Calculated properties

| Crystal | Case | Method | Remark | Intrinsic-atomic-orbital (IAO) charge of Al (ground state) [e] |
|---|---|---|---|---|
| amorphous Al2O3/amorphous InGaZnO4 heterostructure | Al atom (bonded to 4 O at 1.68 to 1.87 Å; 3.0 Å from the defect's centre; 1.9 Å into the amorphous Al2O3 from the interface) at an O vacancy with added S (charge +6; 0.9 Å into the amorphous InGaZnO4 from the interface) in a stack | HSE | one small model of the interface; includes a wider rearrangement of the stack; an unsure alignment; atoms move off their sites | 1.34 |